When a metal with a share of the trapped electrons at an O vacancy holding one H (charge -1; with two electrons trapped on metals) in amorphous indium gallium zinc oxide with an atomic ratio of In:Ga:Zn = 4:2:3 is calculated with r2SCAN (remark: such values missed their lab check; a learned potential made the glass; most sites may ionize in a larger cell; most sites are probably less stable than at charge +1), the average magnitude of C_Q(⁶⁷Zn) over 5 such Zn sites is 16.1 MHz, the smallest absolute ⁶⁷Zn NQCC (C_Q) of 5 sites with Zn in that position is 11.5 MHz, the largest absolute ⁶⁷Zn NQCC (C_Q) of 5 sites with Zn in that position is 26.4 MHz and the ⁶⁷Zn NQCC (C_Q) magnitude scatter (1σ, N = 5 Zn sites) is 6.0 MHz.

We ran HSE06 on r2SCAN geometries on a metal with a share of the trapped electrons at interstitial H (charge -1; with two electrons trapped on metals) in amorphous Ga-Zn oxide (Ga:Zn = 1:2) (remark: such values missed their lab check; a learned potential made the glass; some sites may ionize in a larger cell; most sites include a lasting rearrangement of the glass; most sites are probably less stable than at charge +1) and found that its average magnitude of C_Q(⁶⁷Zn) over 38 such Zn sites is 27.1 MHz, its smallest absolute ⁶⁷Zn NQCC (C_Q) of 38 sites with Zn in that position is 13.7 MHz, its largest absolute ⁶⁷Zn NQCC (C_Q) of 38 sites with Zn in that position is 49.1 MHz, its ⁶⁷Zn NQCC (C_Q) magnitude scatter (1σ, N = 38 Zn sites) is 9.0 MHz, its ⟨abs(C_Q)⟩ of ⁶⁷Zn over 7 sites bonded to 2 O is 42.7 MHz and its ⟨abs(C_Q)⟩ of ⁶⁷Zn over 30 sites bonded to 3 O is 23.8 MHz.

When the metal atom (of those within 4 Å) whose 1s level changes most at interstitial H (charge +1) in a-InZnO (In:Zn = 1:1) is calculated with LAK on r2SCAN geometries (remark: such values missed their lab check; a learned potential made the glass; some sites aren't minima in HSE06; some sites include a lasting rearrangement of the glass), the average magnitude of C_Q(⁶⁷Zn) over 14 such Zn sites is 28.2 MHz, the smallest absolute ⁶⁷Zn NQCC (C_Q) of 14 sites with Zn in that position is 10.7 MHz, the largest absolute ⁶⁷Zn NQCC (C_Q) of 14 sites with Zn in that position is 54.8 MHz and the ⁶⁷Zn NQCC (C_Q) magnitude scatter (1σ, N = 14 Zn sites) is 12.9 MHz.